| Formula | System | Method | Remark | Minimum segregation energy over all sites, relative to a substitutional site in bulk RuAl (negative if bound) [eV] |
|---|---|---|---|---|
| Ni-for-Al substitution at the metastable form of the commensurate interface of RuAl(110) with O-terminated low-quartz SiO2(0001) | 1 solute per 1.26 nm², 10:6 surface unit cell match, twist angle 0°, SiO2 strain 1.1% and -1% | PBEsol | not checked against measurements; an idealized interface, with no sites tried inside the SiO2; the partner has distorted; the clean interface may be only metastable; the interface was relaxed in a higher electronic state | -0.30 |